DFT results

Calculations on an N atom (bonded to 2 Si at 1.64 to 1.65 Å with an angle of 137°; 3.0 Å from the defect's centre; 3.7 Å into the amorphous Si3N4 from the interface at the N face (000-1) of Al0.25Ga0.75N) at an N vacancy (charge -1; 1.8 Å into the amorphous Si3N4 from the interface at the N face (000-1) of Al0.25Ga0.75N) in a stack of Si3N4 on the polar faces of Al0.25Ga0.75N with PBEsol ΔSCF on HSE06 geometries (remark: atoms' shifts narrowly missed their lab check; one small model of the interface) yield a XPS binding-energy shift of N 1s from the same atom's defect-free value of -2.25 eV, an initial-state contribution to the N 1s core-level shift relative to the same atom without the defect of -2.34 eV and a final-state contribution to the N 1s core-level shift relative to the same atom without the defect of 0.09 eV.

With B2GP-PLYP-D3(BJ)//ωB97X-D3(BJ), we obtain for the gas-phase dissociative electron attachment e⁻ + SiF2(OMe) → SiF2⁻ + OCH3 (remark: not checked against measurements) a thermodynamic energy threshold E_thr at 0 K of 2.65 eV.

Calculations on Ge-doped polar orthorhombic Hf0.25Zr0.75O2 (Pca2₁) with Ge on 6.25% of cation sites (zero stress, one Zr23Hf7Ge2O64 special quasirandom structure (SQS)) with r2SCAN+rVV10 yield an effective coordination number of Ge of 5.5, a d_mean(Ge), bond length of 1.914 angstrom, an effective coordination number of Zr of 6.5, a d_mean(Zr), bond length of 2.136 angstrom, an effective coordination number of Hf of 6.5 and a d_mean(Hf), bond length of 2.119 angstrom.

With HSE06-D3(BJ)//r2SCAN+rVV10, we obtain for the reaction Si-H* + PCl3 → Si-Cl* + PHCl2 on 2×1-reconstructed Si(100) with both atoms of each dimer terminated by one H apiece (in-plane cell area 1.18 nm²) (remark: r2SCAN+rVV10 missed its lab check on barriers) a reaction barrier from the adsorbed state of 1.34 eV and an ETS − E(separated reactants) of 0.87 eV.

With HSE06-D3//r2SCAN+rVV10, we obtain for CO2 adsorbed on a free monolayer of WSe2 (coverage 0.66 per nm², intact) (remark: not checked against measurements) an energy of adsorption, negative when adsorption is favorable of -0.24 eV.

Calculations on S-for-Co substitution at the Σ5 (310)[001] STGB of fluorite CoSi2 (segregation site: most open Co, boundary area per solute atom = 0.89 nm²) with DFT-r2SCAN (remark: not checked against measurements; a lower, rearranged form isn't counted; the solute relaxes over 1 Å off that site) yield a segregation energy E_seg (zero: solute substituting in bulk CoSi2, negative: bound) of -0.07 eV.

With DD-r2SCAN, we obtain for an As substitutional on O in α-quartz SiO2 (total spin moment of 1 μB in the +2 charge state and 0 μB in the +1 charge state, with a metastable structure in the +1 charge state) (remark: it has rearranged away from the named sites; a lower electronic state was found; a lower state was found; such values missed their lab check) a vertical emission energy for radiative capture of an electron by the defect in charge state +2 of 4.59 eV, a vertical optical ionization energy, electron to the conduction band, initial charge state +1 of 6.68 eV, a vertical transition energy for radiative hole capture, initial charge state +1 of 3.90 eV and a vertical excitation energy from the VBM to the defect level, initial charge state +2 of 5.99 eV.

Calculations on the gas-phase dissociation GaMe2(nBu) → GaMe2 + nBu with r2SCAN-D4//ωB97X-D3(BJ) (remark: not checked against measurements) yield a bond dissociation energy (BDE) at 0 K of 2.81 eV.

Calculations on acid-promoted hydrolysis of the Si–C linkage in Si(OH)3–CH2SiH3 (model compound for SiC or SiCO) with aqueous H3O⁺ (1 M etchant, +3 explicit H2O, dissociative route) with r2SCAN-D4/SMD//B3LYP-D4 (remark: this method missed its lab check; in ωB97M-V/SMD it lies below a neighboring minimum, so is no barrier from that side; probably too high, as the hydronium must stay beside the bond) yield a ΔG(TS3, H transfer) vs. separated reactants at 25 °C of 111.8 kJ/mol.

Calculations on the Ti interstitial in ferroelectric LiTaO3 (R3c) with DFT-r2SCAN (remark: the guest may have taken a host atom's site) yield a net atomic charge of Ti from Bader analysis, defect charge state +4 of 2.35 e, a net atomic charge of Ti from Bader analysis, defect charge state +3 of 2.08 e, a net atomic charge of Ti from Bader analysis, defect charge state +1 of 1.76 e and a net atomic charge of Ti from Bader analysis, defect charge state 0 of 1.68 e.

Calculations on the gas-phase dissociative electron attachment e⁻ + tBuSH → (CH3)2CSH⁻ + CH3 (parent molecule: tert-butanethiol) with B2GP-PLYP-D3(BJ)//ωB97X-D3(BJ) (remark: not checked against measurements) yield a thermodynamic energy threshold E_thr at 0 K of 2.87 eV.

With transition-state theory on rev-vdW-DF2//r2SCAN+rVV10, we obtain for the reaction Mo(PhEt)2 → Mo(PhEt)* + PhEt* (Mo(PhEt)2 = bis(ethylbenzene)molybdenum) at a full inhibitor layer of ethanol (bound by EtOH → C2H5O* + ½ H2; 6.7 per nm²), less one molecule per cell, on bare TiN(100) slab (at a gas pressure of 10 Pa, in a 1.78 nm² simulation cell) (remark: not checked against measurements; from a constrained structure, not a true saddle; with estimated vibrations) a common logarithm of the forward reaction rate coefficient (per second, from the adsorbed state) at 250 °C of -21.0.

Calculations on an excess Na atom dissolved in porous OSG (SiCOH) at two methyl groups per three Si (Fermi level at the middle of the band gap) with PBEsol on r2SCAN geometries (remark: not checked against measurements; the glass is a bond-switching model) yield a charge state with the lowest formation energy of 1 e.

Calculations on a pair of neutral S and Ge atoms in vacuum (zero of energy at infinitely separated atoms, lowest electronic state obtained) with scalar-relativistic MP2 (remark: not checked against measurements) yield an interaction energy at a separation of 0.2 Å of 9650.3 eV, an interaction energy at a separation of 0.25 Å of 5995.9 eV, an interaction energy at a separation of 0.3 Å of 3871.0 eV, an interaction energy at a separation of 0.35 Å of 2614.7 eV, an interaction energy at a separation of 0.4 Å of 1844.8 eV and an interaction energy at a separation of 0.45 Å of 1351.8 eV.

With HSE06-D3(BJ)//r2SCAN+rVV10, we obtain for bis(ethylcyclopentadienyl)ruthenium adsorbed on a full inhibitor layer of 1,2,4-triazole (bound by triazole + NH2* → C2H2N3* + NH3; 3.4 per nm²), less one molecule per cell, on a-Si3N4 with an areal density of 4.3 per nm² for NH2 and 4.3 per nm² for NH (in-plane cell area 1.16 nm²) (remark: not checked against measurements; one patch of a glass that a learned potential made; the slab has a lower form) an adsorption energy for molecular (undissociated) adsorption, negative if favorable of -1.13 eV.

Calculations on the step along [1-11] on the (110) surface of W (Im-3m) (unreconstructed, one layer high, from the vicinal (6 5 -1) surface with terraces 14.2 Å wide) with DFT-PBEsol yield a reduction in step energy per period due to relaxation of 224 meV, a number of extra broken bonds per step period relative to the terraces (3.28 Å cutoff) of 2, a step-edge repeat length of 2.73 angstrom and a height of the surface step of 2.23 angstrom.

Calculations on Sb on Al's site in zinc-blende AlAs (F-43m) (neutral, 1e20 defects/cm³) with r2SCAN + T-matrix and Boltzmann transport (remark: this method missed its lab check) yield a κL reduction at 300 K of 77 % and a defect contribution to the thermal resistivity at 300 K of 33 m K/kW.

With PBE0-D3(BJ)//ωB97X-D3(BJ), we obtain for the reactant complex (RC) for the insertion reaction GeH4 + GeH2 → GeH3GeH3 in the gas phase (S = 0) (remark: not checked against measurements) a ΔH_298 with respect to the isolated reactants of -47.4 kJ/mol.

Calculations on the second transition state in the aqueous cleavage of the Si-O bond of Si(OH)2-O in the ring Si(OH)2O(SiH2O) (a cluster model of strained SiO2) by water (helped by H3PO4) (3 further explicit waters, etchant at 1 mol/L, associative path; at this point: Si-O breaks and 3 H transfers) with B3LYP-D4/C-PCM yield a length of the Si–O bond to the leaving group of 2.013 angstrom and an imaginary-mode frequency νi (magnitude) of 242 cm-1.

With DFT-HSE06, we obtain for the Zn interstitial in monoclinic GaAl7N8 (Cm) (alloy with an ordered atomic arrangement) (remark: a lower state may be missing; the host's gap may be too narrow; this method missed its lab check) an ε(2+/0) − Ev of 3.80 eV and an Ec − ε(2+/0) of 1.43 eV.

With r2SCAN-D4/SMD//B3LYP-D4, we obtain for the Si-N hydrolysis reaction, assisted by H2PO4⁻, in aqueous etching of silicon nitride (modeled as a Si(NHSiH3)2(NH2)-NH2 cluster) (3 extra explicit H2O, [etchant] = 1 M, associative pathway) (remark: this method missed its lab check; in ωB97M-V/SMD it lies below a neighboring minimum, so is no barrier from that side) a G_rel of the 4th TS (H transfer, 25 °C, zero at separated reactants) of -17.2 kJ/mol.

With HSE06 ΔSCF, we obtain for an O atom (bonded to 2 Si at 1.65 to 1.68 Å with an angle of 131°; 3.2 Å from the defect's centre; 1.4 Å into the amorphous SiO2 from the Si/SiO2 interface at the channel's upper face) at a Si dangling bond (backed by three Si) (charge 0; spin moment 1 μB; 0.7 Å into the Si from the Si/SiO2 interface at the channel's upper face) in a stack of HfO2/SiO2 doped with La on (001)-oriented Si (remark: atoms' shifts narrowly missed their lab check; one small model of the interface; the mean of any spin-split line) an O 1s XPS peak shift on the binding-energy scale, measured from the mean position inside the defect-free amorphous SiO2 covering the top of the channel of -0.90 eV.

Calculations on the fcc Ir(111) / 7 atomic planes of N-terminated rock-salt TiN(111) / fcc Ir(111) junction (listed from the bottom up, matched at 16:13:16 surface cells, strained by up to 0.5%, each crystal's close-packed rows turned from the last one's by 14° then 14°, the two leads twinned) with DFT-r2SCAN (remark: this method missed its lab check; an idealized interface; a lower structure may exist) yield an adhesion work at the interface of the bottom Ir with TiN of 1.81 J/m^2 and a work of adhesion Wad of the interface between TiN and the top Ir layer of 1.82 J/m^2.

With B3LYP-D4/C-PCM with no outer waters, we obtain for aqueous-phase [Co(C2H2N3)(H2O)5]+ (octahedral, quartet, ligand bound by 1 ring N; ligand, in any protonation state: 1,2,4-triazole) a bond distance d(O–H) for the H with the most positive atomic charge of 0.971 angstrom, a zero-point energy of 449.0 kJ/mol and a number of atoms coordinated to Co of 6.

With CCSD(T)//ωB97X-D3(BJ), we obtain for WOF⁺ formation from gas-phase WOF2 (e⁻ + WOF2 → WOF⁺ + F + 2e⁻) (remark: not checked against measurements) a thermodynamic energy threshold E_thr at 0 K of 14.92 eV.

With rev-vdW-DF2//r2SCAN+rVV10, we obtain for the reaction IMe → C5H7N2* + H* (by C-H scission; IMe = 1,3-dimethylimidazol-2-ylidene) on bare Ru(0001) (1.01 nm² cell) (remark: not checked against measurements) an E(adsorbed products) − E(separated reactants), with the surface annealed of -2.96 eV.

Calculations on the reaction Y(NH3)* + NH3(g) → Y(NH3)2* at a top Y atom (originally bonded to 8 F) on YF3(010) slab (1.66 nm² slab cell) with rev-vdW-DF2//r2SCAN+rVV10 (remark: not checked against measurements; a state may be metastable) yield a ΔE_rxn for the ligand-uptake step of 0.57 eV.

With r2SCAN+rVV10, we obtain for the reaction Si-H* + SiH(NMe2)3 → Si-SiH(NMe2)2* + HNMe2 (ligand exchange on a hydrogen-ended surface) on H-terminated Si0.5Ge0.5(100)-(2×1) with one H per dimer atom (in-plane supercell area 1.22 nm²) (remark: one random arrangement of the alloy) a R(H-N) in the transition-state geometry, new bond of 1.02 angstrom, a transition-state interatomic distance of the Si–Si bond made in the reaction of 2.74 angstrom, a transition-state interatomic distance of the Si–H bond broken in the reaction of 2.53 angstrom, a transition-state interatomic distance of the Si–N bond broken in the reaction of 2.00 angstrom and a lower bound on the imaginary frequency of the transition state of 45 cm-1.

Calculations on the (113) surface of TiSi2 (Fddd) (outer planes as cut: Si/Ti/Ti/Si at depths of 0.0/0.2/0.8/1.0 Å, axes: 4.8 × 8.3 × 8.5 Å) with RPBE//rev-vdW-DF2 (remark: not checked against measurements; the surface reconstructs far from this termination) yield an E_surf (at mid-range chemical potentials) of 2.08 J/m^2.

With DFT-r2SCAN, we obtain for an O atom (neighbours Ga at 1.88 Å (which has 4 O), Ga at 1.89 Å (4 O), In at 2.17 Å (5 O); H at 2.22 Å; 2.22 Å from the defect) at interstitial H (charge 0; as H on metal; nearest metals Zn at 1.8 Å, Ga at 2.1 Å, Ga at 2.4 Å, Ga at 2.6 Å and Ga at 3.3 Å) in amorphous InGaZnO4 (cooled at 3 K/ps) (remark: a learned potential made the glass; the structure isn't a minimum in HSE06; this form is never the stable one in HSE06) a ¹⁷O isotropic hfcc of -37.2 MHz, a principal ¹⁷O hyperfine coupling constant of smallest magnitude of -23.4 MHz, an oxygen-17 principal hyperfine parameter A of intermediate magnitude of -23.6 MHz and a principal ¹⁷O hyperfine coupling constant of largest magnitude of -64.5 MHz.

With DFT-PBEsol, we obtain for the tetragonal (P42/nmc) phase of Hf0.5Zr0.5O2 doped with Ga on 6.25% of cation sites, with 1.56% of the O sites vacant for charge compensation (lattice-matched to the polar phase's (001) plane under -3% biaxial strain, own minimum-energy orientation, cation disorder from a single Hf15Zr15Ga2O63 SQS) (remark: not checked against measurements) a minimum pseudocubic lattice parameter of 4.872 angstrom, a length of the middle pseudocubic axis of 5.078 angstrom and a max(apc, bpc, cpc) of 5.220 angstrom.

Calculations on the reaction Si-O + HF → Si-F + H-O of one molecule with one Si-O bond in Hf2Si2O5N2 in the amorphous state (at one 1.59 Å bond picked as typical, with the attacked Si bonded to 2 O and 2 N, and the leaving O to 1 Si and 1 Hf at an angle of 171° to the bond) with r2SCAN on r2SCAN+rVV10 geometries (remark: the same calculation in r2SCAN+rVV10 missed its lab check on reaction energies; a learned potential made the glass; other bonds change too; the search is unsure in glasses with a metal; the attacked bond doesn't fully break) yield an overall reaction energy from the free gas molecule and guest-free glass to the product (negative if downhill) of -0.29 eV.